Calculated properties

r2SCAN gives the (112) facet of CaBeSi (No. 109) a specific surface energy of 0.97 J/m². r2SCAN predicts that the (10-11) surface of Cs2KPd2 (R-3) has a specific surface energy of 0.16 J/m². r2SCAN predicts that the (110) facet of β′-AuZn has a specific surface energy of 0.90 J/m². PBE predicts that the (010) surface of CaSc4Ga5 (Cmcm) has a specific surface energy of 0.43 J/m². r2SCAN gives the (101) facet of TiRhAs (No. 62) a specific surface energy of 1.77 J/m². PBE predicts that the (111) facet of LuPt (No. 63) has a specific surface energy of 1.06 J/m². r2SCAN gives the (111) facet of Rh2TiAl (No. 225) a specific surface energy of 2.16 J/m². PBE predicts that the (0001) surface of CuSe (P-3m1) has a specific surface energy of 0.02 J/m². r2SCAN+rVV10 predicts that the (112) facet of Ba3Ga3SiH (No. 44) has a specific surface energy of 0.63 J/m². r2SCAN+D4 gives the (001) facet of ThSbCl (No. 129) a specific surface energy of 0.47 J/m². r2SCAN gives the (001) facet of LaNi2Ge2 (No. 139) (non-spin-polarized) a specific surface energy of 1.30 J/m². r2SCAN predicts that the (12-32) surface of LiAc2Rh3 (R-3m) has a specific surface energy of 0.96 J/m².